Q: What does r2SCAN on an unrelaxed geometry taken from a crystal give for gaseous FePb2(hfac)6 (from the crystal with space group P-1, 1 formula unit per primitive cell, an ordered model of a disordered crystal)?
A: The energy gap E(S = 1) − E(S = 2) is 82 kJ/mol and the energy gap E(S = 0) − E(S = 2) is 134 kJ/mol.

Q: What does r2SCAN on an unrelaxed geometry taken from a crystal give for gaseous FeTi2(OiPr)9Cl (from the crystal with space group P-1, 2 formula units per primitive cell, an ordered model of a disordered crystal)?
A: The energy gap E(S = 1) − E(S = 2) is 111 kJ/mol, the energy gap E(S = 0) − E(S = 2) is 212 kJ/mol, the energy gap E(S = 3) − E(S = 2) is 244 kJ/mol, the energy gap E(S = 4) − E(S = 2) is 677 kJ/mol and the energy gap E(S = 5) − E(S = 2) is 1169 kJ/mol.